Computed values

r2SCAN molecular dynamics run on monoclinic HfO2(-111), initially bare, with 0.8 HBr per nm² added, recoil ejection of H from the surface, H atom 0.39 Å below the topmost atom, with 1 H-O bond to the surface, 5.704 eV recoil along the outward surface normal, 1.31 nm² cell, 0 K, single trajectory finished: kinetic energy of H along the surface normal at t = 1.74 fs = 3.63 eV, kinetic energy of H along the surface normal at t = 4.18 fs = 1.22 eV, kinetic energy of H along the surface normal at t = 9.28 fs = 0.20 eV, kinetic energy of H along the surface normal at t = 18.51 fs = 0.17 eV
PBEsol on r2SCAN geometries run on Ti5Si3 (P63/mcm), dissolved Mg, rich limits set by the pure elements or spontaneous vacancies, ignoring other compounds (remark: not checked against measurements) finished: activation energy for interstitial diffusion at equilibrium under Ti-rich conditions, referenced to the most stable site = 2.23 eV, activation energy for interstitial diffusion at equilibrium under Si-rich conditions, referenced to the most stable site = 3.57 eV
detailed balance with unit sticking on rev-vdW-DF2 run on CF3CHCHC(CF3)O adsorbed on Al/Cu-terminated θ-CuAl2(101) (remark: this method missed its lab check on binding energies; the surface itself rearranges) finished: common logarithm of the desorption rate coefficient k_des in s⁻¹ at 200 °C = -4.3, common logarithm of the desorption rate coefficient k_des in s⁻¹ at 300 °C = -0.3, common logarithm of the desorption rate coefficient k_des in s⁻¹ at 400 °C = 2.6
HISS run on interstitial H near the interface of pseudomorphic Al0.25Ga0.75As on GaAs(001), 7.0 Å into the GaAs from interface 2, bonded to 1 As + 1 Ga at charge +1, bonded to 1 Ga at charge -1 (remark: one site in one model; its depth differs with its charge; the same calculation in HSE06 missed its lab check) finished: effective correlation energy U_eff at charge state 0 = -0.81 eV
ωB97M-V/SMD//B3LYP-D4 run on Ge-N cleavage by aqueous HF2⁻ etchant on surface-oxidized Ge nitride (surface cluster model GeF3-NH2), explicit solvation by 3 further H2O, 1 mol dm⁻³ etchant, by an associative mechanism (remark: this method missed its lab check; another path, with a much lower barrier, may be taken instead) finished: free energy of activation ΔG_act (25 °C, max. rise from reactants or any prior minimum) = 68.8 kJ mol⁻¹, common logarithm of the transition-state theory (TST) rate per bond per second in 1 molar etchant at 25 °C = 0.7
rev-vdW-DF2 with HSE06 band edges run on CdI2-type HfS2, iron interstitial (Fe_i), using elemental reference phases for the atomic chemical potentials (remark: a lower state may be missing; not checked against measurements) finished: defect formation enthalpy with the Fermi energy at midgap = 0.11 eV, defect charge state q (EF at midgap) = 2 e
r2SCAN on HSE06 geometries run on beta-Ga2O3, iron atom occupying a gallium lattice site next to a carbon atom occupying an oxygen lattice site (Fe_Ga–C_O), charge +3, spin 2, on the Ga site with 6 O at a mean 2.00 Å and the O site with 3 Ga at a mean 1.87 Å, about Cs symmetry, nucleus: Ga with 5 O at 1.88 to 2.03 Å, 3.52 Å from the atom with the most spin, mean of 2 alike (remark: the isotropic part lacks core polarization; in a test radical the isotropic part was over 25% off the all-electron value) finished: isotropic hyperfine parameter a(⁶⁹Ga) = 10.1 MHz, ⁶⁹Ga anisotropic hyperfine parameter b (A∥ = a + 2b) = 0.73 MHz
rev-vdW-DF2//r2SCAN+rVV10 run on α-cristobalite SiO2(101) with 4.9 NH2 per nm², etch step (*O)3SiF + HF(g) → (*O)2SiF2 + *OH (HF breaking the Si-O back bond, with a neighbouring group of the surface as the proton's relay), A_cell = 1.63 nm² (remark: not checked against measurements; the surface is metastable, as it has a lower form) finished: adsorption energy E_ads before reaction (negative = exothermic) = -0.64 eV, reaction energy ΔEr (product relative to isolated reactants) = -0.27 eV, relative energy of the product at the best site found (separated reactants as zero) = -0.42 eV
LC-ωPBE-D3(BJ)/SMD//B3LYP-D4 with no outer waters run on the aqueous conversion of [RuO2(C6H6O7)(H2O)] (trigonal bipyramidal, triplet, ligand bound by 1 alcohol O and 1 carboxyl O, protonated at carboxyl O ×2) to [RuO(C6H6O7)(OH)2] (square pyramidal, singlet, ligand bound by 1 alcohol O and 1 carboxyl O, protonated at carboxyl O ×2), balanced by liquid water; ligand, in any protonation state: citrate (remark: not checked against measurements) finished: standard Gibbs energy change (ΔG°, 25 °C) = -7.4 kJ mol⁻¹
LAK ΔSCF on r2SCAN geometries run on amorphous In-Ga-Zn-O (In:Ga:Zn = 1:4:1), Zn atom (neighbours O at 1.91, 2.18, 2.34 and 2.38 Å; H at 1.72 Å; nearest metal Ga at 2.97 Å; 1.72 Å from the defect) at an O vacancy holding one H (charge -1; as H on metal; the missing O was bonded to 1 In, 1 Ga and 1 Zn; nearest metals Zn at 2.2 Å, Ga at 2.2 Å, In at 2.5 Å, Ga at 2.8 Å and Zn at 3.1 Å) (remark: not checked against measurements; a learned potential made the glass; it may ionize in a larger cell; metals trap two of the electrons, and in HSE06 such forms are almost never as stable as charge +1; without the cell's charged background, about 0.2 eV higher per unit of positive charge) finished: ΔBE(Zn 2p) relative to the Zn mean in the defect-free film = 0.55 eV
DD-r2SCAN run on monoclinic ZrO2, carbon atom occupying an oxygen lattice site (C_O), at the O site with 3 Zr neighbors (average distance 2.09 Å), spin moment 2 μB in the +2 charge state and 1 μB in the +1 charge state, with the +1 charge state in a metastable structure (remark: one charge is never the lowest (negative U); the spin is unsure; from an extrapolated curve; such barriers missed their lab check, and real ones can be far lower) finished: Eb,n (classical, CC diagram, q = +2 before capture) = 0.64 eV
rev-vdW-DF2 run on Pt(111) (clean surface), ordered monolayer of the alkyne C14H26 (R-C≡CH → RCC* + ½ H2, R = dodecyl), Γ = 5 molecules nm⁻², 1/cell (remark: this kind of calculation missed its lab check; such tilts were far too large) finished: off-normal tilt of the molecular chains = 34 degrees
rev-vdW-DF2 on r2SCAN+rVV10 geometries run on amorphous Y2O3, one Ar atom, at one cell's lowest site, centred 2.14 Å from the nearest atom of the undisturbed glass, closest contact Ar to Y 2.73 Å (remark: not checked against measurements; a learned potential made the glass; bonds of the glass change) finished: binding energy of the dissolved species in the host (free gas as zero, negative if bound) = 1.34 eV
transition-state theory on RPBE with r2SCAN+rVV10's prefactor run on one adsorbed Pt atom on an Au(100) substrate (remark: the same calculation in r2SCAN+rVV10 missed its lab check on barriers; the prefactor is assumed, and may be tenfold off; only a scale, as the barrier is under 3 kT) finished: exchange rate per path with a surface atom at 250 °C = 1.2e+11 s⁻¹, exchange rate per path with a surface atom at 400 °C = 2.4e+11 s⁻¹
r2SCAN on r2SCAN+rVV10 geometries run on glassy InGaZnO4, reaction Ga-O + H2O → Ga-OH + H-O of one molecule with one Ga-O bond, typical Ga–O bond 1.87 Å, attacked Ga with 5 O, leaving O bonded to 1 Ga, 2 Zn and 1 In, angles to the bond 103°, 106° and 131° (remark: barely checked against measurements; a learned potential made the glass; other bonds change too; probably about 0.2 eV too low, to judge by coupled cluster on molecules; the search is unsure in glasses with a metal; the attacked bond doesn't fully break) finished: transition state energy ETS (referenced to the free gas and pristine glass) = 1.15 eV
LDA on r2SCAN+rVV10 geometries run on a free-standing (110) film of 6 cation layers cut from rutile (P42/mnm) SnO2, 2×1 cell, bare, doped with 1 Ge for Sn per 43 Å² cell, dopants in the second cation layer (remark: the same calculation in r2SCAN+rVV10 missed its lab check) finished: segregation energy of Ge from the film's middle, negative if favorable = -0.030 eV per Ge